Within HSE06 ΔSCF on r2SCAN geometries, an In atom (with a share of the trapped electrons; neighbours O at 2.19, 2.31, 2.32 and 2.33 Å; nearest metal In at 2.95 Å; 4.58 Å from the defect) at interstitial H (charge -1; as a hydroxyl; nearest metals In at 2.5 Å, Zn at 2.6 Å, In at 2.6 Å, Ga at 2.8 Å and Zn at 2.8 Å) in a-InGaZnO4 (cooling rate 3 K/ps) (remark: not checked against measurements; a learned potential made the glass; it may ionize in a larger cell; metals trap two of the electrons, and in HSE06 such forms are almost never as stable as charge +1; without the cell's charged background, about 0.2 eV higher per unit of positive charge) is found to have a core-electron binding energy shift ΔCEBE of In 3d from the In mean in the defect-free film of -0.37 eV.